Calculated properties

We ran PBE+D3 on the (100) surface plane of Ga3PAs2 in No. 44 (4.0 Å film) and found that its CBM depth below vacuum is 3.66 eV.
When GaInSSe in No. 160 is calculated with HSE06, the theoretical smallest direct gap is 1.254 eV.
We ran vdW-DF2 on a two-dimensional structure of In3Se2S in No. 8 (1 layer) (remark: doubtful) and found that its direction-averaged hole mass m_h (harmonic mean) is 3.643 mₑ.
We ran PBEsol on the (001) surface plane of MnP-type NiGe (11.5 Å film) and found that its electron work function is 4.44 eV.
When a neutral Te vacancy in Cd2TeSe in P-4m2 (32-atom cell, from the pure elements) is calculated with r2SCAN, the energy of formation is 2.63 eV.
When CoFe2O3 in No. 139 is calculated with PET-OMat-S (machine-learned potential), the bulk modulus K is 139 GPa.
When a two-dimensional structure of ordered WS1.5Se0.5 in No. 6 (2 layers) is calculated with PBE+D3(BJ) (remark: doubtful), the CBM depth below vacuum is 3.84 eV.
We ran PBE on iron replacing iridium (FeIr) in Sn2AuIrZr2 in No. 160 (1 in 4) and found that its total spin magnetic moment of the cell is 0.940 μ_B and its maximum local spin moment is 0.799 μ_B.
When the (100) surface plane of ZrCo2Si2 in No. 139 (3.7 Å film) is calculated with PBE (remark: doubtful: it includes the strain energy of another functional's geometry), the surface energy γ is 2.41 J/m^2.
We ran PBE on the (111) surface plane of Ti in No. 225 (19.0 Å film) and found that its mean nearest-neighbour (NN) spacing is 2.839 Å, its film thickness measured between the outermost atomic centers is 16.36 Å and its shortest interatomic distance is 2.776 Å.
We ran MACE-MPA-0 (machine-learned potential) on the (11-20) surface plane of CdMgSSe in No. 156 (10.4 Å film) and found that its surface energy γ is 0.32 J/m^2.
We ran r2SCAN on a neutral gallium monovacancy (VGa) in CuGaInO4 in No. 160 (28-atom cell) and found that its DOS within ~0.4 eV of E_F is 0.211 states/eV per atom, its spin polarisation of the electronic states near the Fermi level is 33.13 %, its total spin magnetic moment of the cell is 2.464 μ_B and its maximum local spin moment is 0.792 μ_B.
We ran PBE on zinc replacing platinum (ZnPt) in MnP-type PtSi (25% Zn) and found that its DOS within ~0.4 eV of E_F is 0.298 states/eV per atom.
When the (11-20) surface plane of Ga2CaP2 in No. 194 (5.8 Å film) is calculated with PBE+D3, the electron work function is 4.25 eV.
We ran PBEsol on the (100) surface plane of AlGa2NP2 in No. 44 (7.2 Å film) and found that its ionisation energy is 5.08 eV.
When TiMoN2 in P-6m2 is calculated with LDA, the DOS within ~0.2 eV of E_F is 0.569 states/eV per atom and the Fermi-surface average of v_F is 2.775 10⁵ m/s.